Computed values

At the r2SCAN level, zirconium monosilicide [#198] shows a net moment of 0.0 μB per atom. At the r2SCAN level, Pd$_{2}$Cu$_{9}$Au$_{2}$Zn$_{3}$Sb$_{2}$ [#99] shows a net moment of 0.0 μB per atom. At the HSE06 level, KB$_{3}$SeO$_{7}$ [#14] shows a net moment of 0.0 μB per atom. At the r2SCAN level, Ba$_{4}$GeSe$_{2}$ [#122] shows a net moment of 0.0 μB per atom. According to r2SCAN, CoNi$_{2}$N [#65] has a net moment of 0.0 μB per atom. At the r²SCAN+U level, LiCrSiO$_{4}$ [#63] shows a net moment of 0.0 μB per atom. At the HSEsol level, Ag$_{4}$CuCd$_{7}$In$_{4}$Se$_{15}$I [#1] shows a net moment of 0.0 μB per atom. According to r2SCAN, CaCoPt5Sb [P4/mmm] has a net moment of 0.0 μB per atom. According to r2SCAN, Pt$_{3}$Ga$_{5}$ [#87] has a net moment of 0.0 μB per atom. According to r2SCAN, Ti$_{3}$Au$_{2}$N$_{2}$ [#166] has a net moment of 0.0 μB per atom. According to HSE06, GaCrRh$_{2}$O$_{6}$ [#15] has a net moment of 0.0 μB per atom. At the r2SCAN level, MnTi$_{4}$O$_{10}$ [#88] shows a net moment of 0.0 μB per atom. According to HSE06+D3, CsK$_{4}$SbTe [#123] has a net moment of 0.0 μB per atom. According to r2SCAN, Ti$_{4}$C$_{3}$Se [#166] has a net moment of 0.0 μB per atom. According to r2SCAN, Ba$_{7}$LaIn$_{4}$Ta$_{4}$O$_{24}$ [#111] has a net moment of 0.0 μB per atom. At the r2SCAN level, KNi2Si2F [I4/mmm] shows a net moment of 0.0 μB per atom.